First-principles data

Q: What does r2SCAN+rVV10 give for the reaction O-Cu(dmap)* + N2H4 → O-Cu(NHNH2)* + Hdmap (co-reactant's ligand exchange; following O-H* + Cu(dmap)2 → O-Cu(dmap)* + Hdmap; the grafted Cu is bonded to one O and one OH of the surface; dmap = 1-dimethylamino-2-propoxo) on α-cristobalite SiO2(101) with 4.9 Q3 silanols (single Si-OH) per nm² (1.63 nm² slab cell) (remark: the reference surface relaxed to a lower form)?
A: The zero-point correction to the activation barrier (from the adsorbed state) is -0.12 eV, the zero-point correction to the transition-state energy (relative to the separated reactants) is -0.08 eV, the zero-point correction to the adsorption energy before reaction is 0.04 eV and the zero-point correction to the reaction energy (from the separated reactants to the separated products) is -0.01 eV.

Task: estimate the r2SCAN+rVV10 result for the reaction N-Zr(C5H5)(NMe2)2* + N2H4 → N-Zr(C5H5)(NMe2)(NHNH2)* + HNMe2 (co-reactant's ligand exchange; following N-H* + ZrCp(NMe2)3 → N-Zr(C5H5)(NMe2)2* + HNMe2; the grafted Zr is bonded to one NH of the surface) on NH2/NH-terminated β-Si3N4(0001) (6.0 and 6.0 nm⁻², respectively) (periodic cell with a 1.50 nm² cross section).
Answer: zero-point correction to the activation barrier (from the adsorbed state) -0.12 eV, zero-point correction to the transition-state energy (relative to the separated reactants) -0.06 eV, zero-point correction to the adsorption energy before reaction 0.05 eV and zero-point correction to the reaction energy (from the separated reactants to the separated products) -0.01 eV

Task: estimate the r2SCAN+rVV10 result for the reaction CH3* + H* → CH4(g) (recombinative desorption) at an adatom and the nearest rest atom (Ge-CH3 and Ge-H) on otherwise clean Ge(111)-(2×2) with adatoms (1.66 nm² slab cell).
Answer: zero-point correction to the activation barrier -0.09 eV and zero-point correction to the reaction energy (to the separated products) 0.02 eV